orthorhombic Sr₃Au₃Zn₂ (Cmcm)
functional: DFT-r2SCAN
Sr 4d contribution to N(EF) in states per eV per Sr atom: 0.63
Au 5d contribution to N(EF) in states per eV per Au atom: 0.045
Zn 3d contribution to N(EF) in states per eV per Zn atom: 0.005

tetragonal PdAg₂Zn (P4/mmm)
functional: DFT-r2SCAN
Pd 4d contribution to N(EF) in states per eV per Pd atom: 0.12
Ag 4d contribution to N(EF) in states per eV per Ag atom: 0.026
Zn 3d contribution to N(EF) in states per eV per Zn atom: 0.004

Fe5Pt6Al (Cmmm)
functional: DFT-r2SCAN
Fe 3d contribution to N(EF) in states per eV per Fe atom: 0.78
Pt 5d contribution to N(EF) in states per eV per Pt atom: 0.21
Al 3p contribution to N(EF) in states per eV per Al atom: 0.20

monoclinic Mg₂CuAuAs₂ (Pm)
functional: DFT-r2SCAN
Cu 3d contribution to N(EF) in states per eV per Cu atom: 0.011
Au 5d contribution to N(EF) in states per eV per Au atom: 0.009
As 4s contribution to N(EF) in states per eV per As atom: 0.006
As 4p contribution to N(EF) in states per eV per As atom: 0.038

rhombohedral Mn₂Te₂Se (R3̄m)
functional: r2SCAN+rVV10
Mn 3d contribution to N(EF) in states per eV per Mn atom: 0.12
Te 5s contribution to N(EF) in states per eV per Te atom: 0.005
Te 5p contribution to N(EF) in states per eV per Te atom: 0.45
Se 4p contribution to N(EF) in states per eV per Se atom: 0.15

orthorhombic Zr₁₁Fe₄Zn₉ (Cmmm)
functional: DFT-r2SCAN
Zr 4d contribution to N(EF) in states per eV per Zr atom: 0.70
Fe 3d contribution to N(EF) in states per eV per Fe atom: 0.41
Zn 3d contribution to N(EF) in states per eV per Zn atom: 0.012

monoclinic ordered CaAuIn₁.₅Ga₀.₅ (Cm)
functional: DFT-r2SCAN
Ca 3d contribution to N(EF) in states per eV per Ca atom: 0.28
Au 5d contribution to N(EF) in states per eV per Au atom: 0.052
In 5s contribution to N(EF) in states per eV per In atom: 0.045
In 5p contribution to N(EF) in states per eV per In atom: 0.27
Ga 4s contribution to N(EF) in states per eV per Ga atom: 0.048
Ga 4p contribution to N(EF) in states per eV per Ga atom: 0.26

orthorhombic Sc₅Ti (Cmmm)
functional: DFT-r2SCAN
Sc 3d contribution to N(EF) in states per eV per Sc atom: 0.78
Ti 3d contribution to N(EF) in states per eV per Ti atom: 0.74

tetragonal HfNiPt (P4/nmm)
functional: DFT-r2SCAN
Hf 5d contribution to N(EF) in states per eV per Hf atom: 0.43
Ni 3d contribution to N(EF) in states per eV per Ni atom: 0.25
Pt 5d contribution to N(EF) in states per eV per Pt atom: 0.11

tetragonal Sr₈In (I4/mmm)
functional: DFT-r2SCAN
Sr 4d contribution to N(EF) in states per eV per Sr atom: 0.61
In 5s contribution to N(EF) in states per eV per In atom: 0.021
In 5p contribution to N(EF) in states per eV per In atom: 0.86

tetragonal ordered MgIn₀.₅Ga₄.₅ (P4/mmm)
functional: DFT-r2SCAN
In 5s contribution to N(EF) in states per eV per In atom: 0.13
In 5p contribution to N(EF) in states per eV per In atom: 0.20
Ga 4s contribution to N(EF) in states per eV per Ga atom: 0.11
Ga 4p contribution to N(EF) in states per eV per Ga atom: 0.27

monoclinic Y₂Mn₂B₂C (C2/m)
functional: DFT-r2SCAN
Y 4d contribution to N(EF) in states per eV per Y atom: 0.49
Mn 3d contribution to N(EF) in states per eV per Mn atom: 0.75
B 2p contribution to N(EF) in states per eV per B atom: 0.14
C 2p contribution to N(EF) in states per eV per C atom: 0.15

Ba2Pd3ZnSb4 (P-4m2)
functional: r2SCAN+rVV10
Ba 5d contribution to N(EF) in states per eV per Ba atom: 0.27
Pd 4d contribution to N(EF) in states per eV per Pd atom: 0.28
Zn 3d contribution to N(EF) in states per eV per Zn atom: 0.009
Sb 5s contribution to N(EF) in states per eV per Sb atom: 0.030
Sb 5p contribution to N(EF) in states per eV per Sb atom: 0.42

rhombohedral Sc₂Rh₂Zn₁₅ (R3̄m)
functional: DFT-r2SCAN
Sc 3d contribution to N(EF) in states per eV per Sc atom: 0.67
Rh 4d contribution to N(EF) in states per eV per Rh atom: 0.41
Zn 3d contribution to N(EF) in states per eV per Zn atom: 0.007

monoclinic Y₃SnSe₂ (C2/c)
functional: r2SCAN+rVV10
Y 4d contribution to N(EF) in states per eV per Y atom: 0.43
Sn 5s contribution to N(EF) in states per eV per Sn atom: 0.003
Sn 5p contribution to N(EF) in states per eV per Sn atom: 0.15
Se 4p contribution to N(EF) in states per eV per Se atom: 0.051

hexagonal BaPt₃Ag₂ (P6/mmm)
functional: DFT-r2SCAN
Ba 5d contribution to N(EF) in states per eV per Ba atom: 0.10
Pt 5d contribution to N(EF) in states per eV per Pt atom: 0.34
Ag 4d contribution to N(EF) in states per eV per Ag atom: 0.039